Computed values

| Crystal | Space group | Theory | ΔE(VB1–VB2) [eV] |
|---|---|---|---|
| Sr₈Sb₄OF₂ | I4/mmm | r2SCAN+rVV10 | 0.00 |
| C₁₂H₁₀N₄O₂ | C2/c | r2SCAN+rVV10 | 0.00 |